Calculated properties

crystal & space group & theory & mean distance from S to its 6 nearest neighbours [Å] \\
\hline
Na2SnZrS4 & P2/m & r2SCAN & 2.809 \\